DFT results

crystal, symmetry, system, method, specific surface energy [J m-2]
Ti4C3Bi, R-3m, "(11-20) slab, 6.3 Å thin film", DFT (r2SCAN), 2.28